Computed values

Crystal & Symmetry & Case & Theory & Remark & Static dielectric constant ε$_{0}$ & experiment \\
\hline
ordered Ga$_{0.5}$Al$_{0.5}$P & P-4m2 & - & r²SCAN & - & 10.5 & - \\
Ba$_{2}$AlTaO$_{6}$ & P4/mmm & (001) biaxial strain, ε$_{∥}$ = +2%, ε$_{⊥}$ = 0 & GGA-PBEsol & doubtful & 117.4 & - \\
HfO2 & P42/nmc & -2% biaxial strain in the (001) plane & GGA-PBEsol & doubtful & 37.4 & unstrained HfO2 (phase not stated): static permittivity 25 (298 K) \\
Y2ScInN4 & R3m & -4.5% biaxial strain in the (0001) plane & GGA-PBEsol & doubtful & 54.6 & - \\
In5AlP6 & P-4m2 & at 6 GPa & GGA-PBEsol & doubtful & 12.5 & - \\
MgCdZnSe$_{3}$ & P3m1 & - & GGA-PBEsol & doubtful & 9.6 & - \\
ZrO2 & P42/nmc & at 6 GPa & r²SCAN & - & 39.5 & ZrO2 (tetragonal, P42/nmc) at ambient pressure: static permittivity 26 (ceramic, 298 K, at 100 kHz) \\
MgZnO2 & R3m & +1.6% biaxial strain in the (0001) plane & GGA-PBE & - & 8.2 & - \\
Al$_{6}$P$_{5}$As & P3m1 & fixed Ga$_{6}$P$_{5}$As cell & GGA-PBEsol & - & 10.6 & - \\
LuNaSSe & I4$_{1}$md & - & r²SCAN+D3(BJ)-ATM & - & 17.0 & - \\
double perovskite Sr$_{2}$MgWO$_{6}$ & I4/m & -3.6% (001) biaxial strain & GGA-PBE & - & 20.6 & - \\
α-CsCl & - & -0.75% (111) biaxial strain & GGA-PBE & - & 9.9 & unstrained CsCl (Pm-3m): static permittivity 7.2 (table mostly at 300 K) \\
KO$_{3}$Br & R3m & +0.8% strain applied along the [1-100] axis & GGA-PBE & - & 6.8 & unstrained KO3Br (R3m): static permittivity 7.3 (298 K, at 2 MHz) \\
YScO$_{3}$ & P3m1 & - & PBE+D3(BJ) & - & 22.3 & YScO3 (amorphous): static permittivity 17 (film) \\
LuSiGeNbO$_{8}$ & I-4m2 & 8 GPa & r²SCAN & - & 14.3 & - \\
tetragonal scheelite KO$_{4}$I & - & - & GGA-PBE & - & 6.4 & static permittivity 5.09 (scheelite structure, polycrystal, 298 K) \\
ordered Cd$_{0.125}$Zn$_{0.875}$S & P3m1 & shear strain of +1.8% between the [0001] and [1-100] directions & r²SCAN & - & 8.7 & - \\
Sc$_{2}$BAl$_{3}$N$_{6}$ & Cm & - & GGA-PBEsol & - & 12.5 & - \\
ZnTe & F-43m & - & GGA-PBE & doubtful & 12.1 & static permittivity 10.1 (300 K) \\
alpha-quartz SiO2 & P3221 & at 3 GPa & GGA-PBE & - & 4.8 & SiO2 (quartz, P3121) at ambient pressure: static permittivity 4.34 \\
ordered Mg$_{0.75}$Zn$_{0.25}$O & Pm-3m & shear strain of +2.4% between the [001] and [110] directions & GGA-PBE & - & 13.8 & - \\
ordered Ga$_{0.4}$Al$_{0.6}$As & C2 & - & GGA-PBEsol & - & 13.0 & - \\
InAlO3 & P63/mmc & - & GGA-PBE & - & 10.7 & - \\
SiSe$_{2}$ & Ibam & +1.5% (100) biaxial strain & PBE+D3(BJ) & - & 6.8 & - \\